- TaN(10-10) [P-6m2]/palmierite-type Ba3P2O8(0001) interface, lattice match 2: r²SCAN+rVV10 (remark: this method failed a lab check: work of separation) work of separation W_sep 0.393 J/m2
- cubic LaS(100)/layered hexagonal MgMoN2(0001) interface, lattice match 3: r²SCAN+rVV10 (remark: this method failed a lab check: work of separation) work of separation W_sep 0.969 J/m2
- tetragonal Ni3P(110)/cubic BaZrO3(100) interface: r²SCAN+rVV10 (remark: this method failed a lab check: work of separation) work of separation W_sep 1.58 J/m2
- R-3m PtCoO2(0001) on P63/mmc Ta4AlC3(0001), fit 2: r²SCAN+rVV10 work of separation W_sep 7.36 J/m2, shortest interfacial contact distance 2.43 Å, Φ(film) − Φ(substrate) 0.588 eV
- hexagonal GaS(0001)/cubic CdSe(110) interface: r²SCAN+rVV10 work of separation W_sep 0.194 J/m2, shortest interfacial contact distance 3.49 Å, interface dipole barrier -0.142 eV
- Im-3m Mo(111) on Fm-3m CoSi2(111): r²SCAN+rVV10 work of separation W_sep 3.97 J/m2, shortest interfacial contact distance 2.33 Å, Φ(film) − Φ(substrate) -1.22 eV
- Fd-3m MgAl2O4(110) on P-4m2 InGaP2(100) [zincblende (110)], fit 2: r²SCAN+rVV10 work of separation W_sep 1.17 J/m2, shortest interfacial contact distance 1.94 Å, interface dipole barrier -1.25 eV
- cubic TiN(100)/trigonal CdAs2O6(10-10) interface: r²SCAN+rVV10 (remark: this method failed a lab check: work of separation) work of separation W_sep 2.82 J/m2
- tetragonal Ga2AsP(100) [zincblende (110)]/monoclinic Sr2B2O5(001) interface, lattice match 2: r²SCAN+rVV10 work of separation W_sep 1.17 J/m2, shortest interfacial contact distance 1.99 Å, interface dipole barrier 3.18 eV
- rhombohedral KHoS2(10-14)/monoclinic Nb2O5(100) interface: r²SCAN+rVV10 work of separation W_sep 0.720 J/m2, shortest interfacial contact distance 2.31 Å, interface dipole barrier -0.800 eV
- orthorhombic AlInN2(100) [wurtzite (11-20)]/cubic Si(110) interface: r²SCAN+rVV10 work of separation W_sep 2.48 J/m2, shortest interfacial contact distance 1.73 Å, interface dipole barrier -1.01 eV
- Pm-3m MgAg(111) on R-3m KSmS2(0001): r²SCAN+rVV10 (remark: this method failed a lab check: work of separation) work of separation W_sep 0.263 J/m2